First-principles data

r2SCAN+rVV10 predicts that a surface W atom (bonded to 10 W, and to O of the adsorbate; 0.2 Å above the adsorbate-free surface's top heavy atom) beside reacted WOCl4 (split into ClOW (on W) and 3 × Cl (on W)) on pristine W(110) (coverage 0.88 per nm²) (remark: other products may be lower) has a shortest W–W bond of 2.69 angstrom, a maximum W–W bond length of 3.28 angstrom and a r(W_surf–O_ads) of 1.97 angstrom.